Q: What does RPBE give for Mo substituting for Cu at the Σ5 (210)[001] symmetric tilt grain boundary in fcc Cu (one Mo atom per 0.14 nm² of boundary, pulled along its normal at 0 K with the lateral lattice held, 30-site bicrystal 3.6 Å across at its narrowest with boundaries 12 Å apart, strain counted from the clean bicrystal's length, tension positive) (remark: not fully relaxed)?
A: The σ_nn(ε = 30%) is 11.2 GPa.